Simulation summary

clean Si(001)-2×1 with −1.5% in-plane biaxial strain, reaction SiH3CH3(g) → SiH2CH3* + H* (dissociative adsorption) at the two atoms of one dimer (bare Si and bare Si), 2.29 nm² supercell by transition-state theory on rev-vdW-DF2//r2SCAN+rVV10 (remark: r2SCAN+rVV10 missed its lab check on barriers) → log10 of the rate constant in s⁻¹ from the adsorbed state at 800 °C 10.4, log10 of the rate constant in s⁻¹ from the adsorbed state at 1000 °C 10.7
Ge monolayer on Si(001)-(2×1), bare except at the reaction site, reaction GeH2* → GeH* + H* (decomposition of an adsorbed fragment; the group's H moves to a surface Ge atom that is bonded to its site) bridging neighbouring atoms of two dimers in one row (Ge and Ge), 2.36 nm² supercell by transition-state theory on RPBE//r2SCAN+rVV10 (remark: r2SCAN+rVV10 missed its lab check on barriers; a lower path may exist; the reference surface relaxed to a lower form) → log₁₀ of the first-order rate constant for barrier crossing at 400 °C, in s⁻¹ 6.0, log₁₀ of the first-order rate constant for barrier crossing at 600 °C, in s⁻¹ 7.7, log₁₀ of the first-order rate constant for barrier crossing at 800 °C, in s⁻¹ 8.7, log₁₀ of the first-order rate constant for barrier crossing at 1000 °C, in s⁻¹ 9.4
(101) surface of α-cristobalite SiO2 with a single-silanol density of 4.9 nm⁻², etch step (*O)Si(OH)3 + H2O(g) + NH3(g) → *OH + NH3(g) + Si(OH)4(g) (H2O breaking the last Si-O back bond, with NH3 as the proton's relay; once the site has reacted with 2 H2O), cell area 1.63 nm² by transition-state theory on rev-vdW-DF2//r2SCAN+rVV10 (remark: r2SCAN+rVV10 missed its lab check on barriers; the products lie above the transition state) → log10 of the rate constant in s⁻¹ for reaction from the adsorbed state at 25 °C -5.9, log10 of the rate constant in s⁻¹ for reaction from the adsorbed state at 250 °C 1.7, log10 of the rate constant in s⁻¹ for reaction from the adsorbed state at 600 °C 5.7